DFT results

Task: estimate the DFT-PBEsol result for cubic TaN in Fm-3m (shear plane (111), shear direction [11-2], remaining stresses zero) (remark: the same calculation in r2SCAN missed its lab check; in r2SCAN the structure is unstable, or nearly so, even before it's strained; earlier instabilities weren't tested).
Answer: theoretical shear strength at the first true-stress peak 10.7 GPa

Task: estimate the HSE06 on r2SCAN geometries result for an ordered alloy with Ge substituting for 1 of 8 Si atoms in Si in Fd-3m (neutral Si7Ge supercell, space group P-43m, (111)[11-2] shear, all other stress components relaxed) (remark: not checked against measurements; a rough estimate, from a coarse k-mesh; earlier instabilities weren't tested).
Answer: theoretical shear strength estimated at the r2SCAN peak-stress strain 9.29 GPa

Task: estimate the DFT-PBEsol result for an ordered alloy with Si on 1 of 8 Al sites in AlN in P63mc (wurtzite structure, neutral Al7SiN8 cell of symmetry P3m1, in shear on (10-10) along [-12-10], other stresses relaxed) (remark: not checked against measurements; earlier instabilities weren't tested).
Answer: theoretical shear strength at the first true-stress peak 15.5 GPa, engineering shear strain γ at the ideal shear strength 24.5 % and solute-induced relative change in the ideal shear strength (ISS) of the host -7.5 %

Q: What does DFT (r2SCAN) give for cubic GaAs in F-43m (shear plane (110), shear direction [001], remaining stresses zero) (remark: this method missed its lab check)?
A: The theoretical shear strength at the first true-stress peak is 14.3 GPa and the ideal-strength-to-shear-modulus ratio is 0.240.